crystal  symmetry  case  theory  remark  result
Bi$_{2}$CsIn$_{5}$  P3m1  -  WC  doubtful  density of states within about 0.2 eV of the Fermi level 0.557 states/eV per atom
Nb7Pt  P4/mmm  -  optB88-vdW  doubtful: the average over energy may be far from the value at the Fermi level itself, and can even change the other way  density of states within about 0.2 eV of the Fermi level 0.794 states/eV per atom
NbNi$_{2}$Si$_{2}$  I4/mmm  -  OFR2  -  density of states within about 0.2 eV of the Fermi level 0.589 states/eV per atom
CN$_{2}$NbTa$_{5}$  P3m1  -  DFT-PBEsol  doubtful  density of states within about 0.2 eV of the Fermi level 0.366 states/eV per atom
Hf$_{4}$InMgN$_{2}$  P$\bar{6}$m2  on the lattice of MgTi4InN2  DFT (LDA)  -  density of states within about 0.2 eV of the Fermi level 0.397 states/eV per atom
PdPtRhZr  Pmmm  -  DFT-PBEsol  -  density of states within about 0.2 eV of the Fermi level 0.755 states/eV per atom; mean Fermi velocity 3.381 10⁵ m/s; shear modulus (Hill average) 110.1 GPa; Young's modulus (Hill average) 284.6 GPa; Drude plasma energy (mean over directions) 4.365 eV; resistivity times mean free path, ρλ (mean over directions) 10.68 10⁻¹⁶ Ω m²
Cu$_{4}$Sb$_{2}$Sr  R$\bar{3}$m  -  WC  -  density of states within about 0.2 eV of the Fermi level 0.293 states/eV per atom
ClIO$_{2}$Tl$_{2}$  Pmm2  +3.6% biaxial strain in the (001) plane  rVV10  -  density of states within about 0.2 eV of the Fermi level 0.244 states/eV per atom; energy relative to the unstrained cell 17.41 meV/atom; mean in-plane stress, positive in tension 3.113 GPa
MgTiAuCu  F-43m  -  DFT (LDA)  -  density of states within about 0.2 eV of the Fermi level 0.578 states/eV per atom; mean Fermi velocity 3.591 10⁵ m/s
AgAlScZn  F$\bar{4}$3m  -  DFT-PBEsol  -  density of states within about 0.2 eV of the Fermi level 0.302 states/eV per atom; mean Fermi velocity 7.932 10⁵ m/s
Nb4TaMo  P-3m1  -  DFT-r2SCAN  -  density of states within about 0.2 eV of the Fermi level 1.186 states/eV per atom; Drude plasma energy (mean over directions) 7.200 eV; Drude plasma energy (in the basal plane) 7.243 eV; Drude plasma energy (along c) 7.111 eV; resistivity times mean free path, ρλ (mean over directions) 5.726 10⁻¹⁶ Ω m²; resistivity times mean free path, ρλ (in the basal plane) 5.678 10⁻¹⁶ Ω m²
AgAs  P-3m1  -  DFT-r2SCAN  -  density of states within about 0.2 eV of the Fermi level 0.368 states/eV per atom; mean Fermi velocity 7.441 10⁵ m/s; Drude plasma energy (mean over directions) 5.317 eV; Drude plasma energy (in the basal plane) 5.148 eV; Drude plasma energy (along c) 5.639 eV; resistivity times mean free path, ρλ (mean over directions) 14.76 10⁻¹⁶ Ω m²